DFT results

diamond-cubic Ge in Fd-3m, Ag on Ge's site, in its lowest form at each charge
functional: HSE06
remark: the spin is unsure
lowest principal elastic dipole moment at charge -1 and EF = Ev (positive sign: defect expands the lattice): -5.1 eV
intermediate principal value of the elastic dipole tensor (positive = expansive) for charge state -1, Fermi level at the VBM: 6.4 eV
largest principal value of the elastic dipole tensor in charge state -1 with the Fermi level at the VBM (positive for lattice expansion): 6.4 eV

Sn monomer at a close-packed step on Ag(100)
functional: RPBE
remark: the same calculation in r2SCAN+rVV10 missed its lab check on barriers
upper-terrace diffusion barrier (hopping): 0.561 eV
step-edge diffusion barrier (hopping along the step's foot): 0.288 eV
energy barrier for an adatom at the upper step edge to hop down to the lower terrace: 0.837 eV
Ehrlich–Schwoebel barrier for hopping (step-descent saddle energy minus terrace saddle energy): 0.303 eV
step-descent barrier by exchange, from the upper step edge: 0.258 eV
ΔEES for the exchange mechanism, ETS(descent) − ETS(terrace): -0.275 eV